First-principles data

Within r²SCAN+U, 3R-AgFeO2 (temperature: 600 K) is found to have a wavenumber below which modes carry 50% of the heat in a polycrystal with 100 nm grains of 120 cm⁻¹ and a wavenumber below which modes carry 90% of the heat in a polycrystal with 100 nm grains of 285 cm⁻¹.
Within DFT-r2SCAN, BaPdF4 in I4/mcm (temperature: 300 K) is found to have a wavenumber below which modes carry 50% of the heat in a polycrystal with 100 nm grains of 42 cm⁻¹ and a wavenumber below which modes carry 90% of the heat in a polycrystal with 100 nm grains of 131 cm⁻¹.
BiMn2O5 in Pbam (at 600 K) was studied in r²SCAN+U, where its wavenumber below which modes carry 50% of the heat in a polycrystal with 100 nm grains equals 63 cm⁻¹ and its wavenumber below which modes carry 90% of the heat in a polycrystal with 100 nm grains equals 339 cm⁻¹.
MgCo2(PO4)2 in P21/c (at 600 K) was studied in r²SCAN+U, where its wavenumber below which modes carry 50% of the heat in a polycrystal with 100 nm grains equals 75 cm⁻¹ and its wavenumber below which modes carry 90% of the heat in a polycrystal with 100 nm grains equals 223 cm⁻¹.
Within DFT-r2SCAN, SbO2F in Cc (temperature: 300 K) is found to have a wavenumber below which modes carry 50% of the heat in a polycrystal with 100 nm grains of 93 cm⁻¹ and a wavenumber below which modes carry 90% of the heat in a polycrystal with 100 nm grains of 159 cm⁻¹.
ZrTeO5 in C2/c (temperature: 300 K) was studied in DFT-r2SCAN, where its wavenumber below which modes carry 50% of the heat in a polycrystal with 100 nm grains equals 114 cm⁻¹ and its wavenumber below which modes carry 90% of the heat in a polycrystal with 100 nm grains equals 255 cm⁻¹.
Within r²SCAN+rVV10, CsK2Sb in Fm-3m (at 300 K) is found to have a wavenumber below which modes carry 50% of the heat in a polycrystal with 100 nm grains of 35 cm⁻¹ and a wavenumber below which modes carry 90% of the heat in a polycrystal with 100 nm grains of 107 cm⁻¹.
K6Si2O7 in P2_1/c (temperature: 300 K) was studied in DFT-r2SCAN, where its wavenumber below which modes carry 50% of the heat in a polycrystal with 100 nm grains equals 56 cm⁻¹ and its wavenumber below which modes carry 90% of the heat in a polycrystal with 100 nm grains equals 223 cm⁻¹.
YbBi2O4Cl in P4/mmm (temperature: 600 K) was studied in DFT-r2SCAN, where its wavenumber below which modes carry 50% of the heat in a polycrystal with 100 nm grains equals 72 cm⁻¹ and its wavenumber below which modes carry 90% of the heat in a polycrystal with 100 nm grains equals 345 cm⁻¹.
Pr2ZrS5 in Pnma (temperature: 600 K) was studied in DFT-r2SCAN, where its wavenumber below which modes carry 50% of the heat in a polycrystal with 100 nm grains equals 54 cm⁻¹ and its wavenumber below which modes carry 90% of the heat in a polycrystal with 100 nm grains equals 144 cm⁻¹.
Within DFT-r2SCAN, La2ScSbO7 in Imma (at 600 K) is found to have a wavenumber below which modes carry 50% of the heat in a polycrystal with 100 nm grains of 75 cm⁻¹ and a wavenumber below which modes carry 90% of the heat in a polycrystal with 100 nm grains of 347 cm⁻¹.
Within r²SCAN+rVV10, BaCaMgAsP in Cmc2_1 (temperature: 300 K) is found to have a wavenumber below which modes carry 50% of the heat in a polycrystal with 100 nm grains of 60 cm⁻¹ and a wavenumber below which modes carry 90% of the heat in a polycrystal with 100 nm grains of 184 cm⁻¹.
TlSr2NbO6 in P21/c (at 300 K) was studied in DFT-r2SCAN, where its wavenumber below which modes carry 50% of the heat in a polycrystal with 100 nm grains equals 63 cm⁻¹ and its wavenumber below which modes carry 90% of the heat in a polycrystal with 100 nm grains equals 294 cm⁻¹.
Within r²SCAN+U, BaV3O8 in P-1 (temperature: 600 K) is found to have a wavenumber below which modes carry 50% of the heat in a polycrystal with 100 nm grains of 62 cm⁻¹ and a wavenumber below which modes carry 90% of the heat in a polycrystal with 100 nm grains of 428 cm⁻¹.
KAlAs2O7 in P-1 (at 600 K) was studied in DFT-r2SCAN, where its wavenumber below which modes carry 50% of the heat in a polycrystal with 100 nm grains equals 118 cm⁻¹ and its wavenumber below which modes carry 90% of the heat in a polycrystal with 100 nm grains equals 449 cm⁻¹.
Y2FeCrO6 in P2_1/c (temperature: 600 K) was studied in r²SCAN+U, where its wavenumber below which modes carry 50% of the heat in a polycrystal with 100 nm grains equals 84 cm⁻¹ and its wavenumber below which modes carry 90% of the heat in a polycrystal with 100 nm grains equals 273 cm⁻¹.